Calculated properties

[HSEsol] trigonal TiMn2O6 [P-31m], neutral vacancy on the O sublattice (V(O)), 27-atom supercell (remark: not the ground state): theoretical largest energy gap near the Fermi level = 2.033 eV, theoretical occupied-unoccupied gap = 2.033 eV, total magnetic moment per cell = 20 Bohr magnetons, maximum atom-resolved spin moment = 3.335 Bohr magnetons
[r2SCAN] tetragonal Hf4CN2 [I-4m2], B atom occupying a N lattice site (B(N)) (site 1 of 2), on 1 of 10 sublattice sites: density of states N(E) averaged over approximately EF ± 0.4 eV = 0.450 states/eV per atom
[PET-MAD-S 1.6 (machine-learned potential)] tetragonal Rh8Pd [I4/mmm], neutral Pd-on-Rh antisite defect (Pd(Rh)) (next to 2 Pd and 10 Rh), 27-atom cell, Rh-rich growth conditions: E_form = -0.02 eV
[PET-OMat-S (machine-learned potential)] cubic IrIn2 [Fm-3m]: minimum optical phonon frequency ω_min at the Γ point (imaginary modes negative) = 128.4 cm-1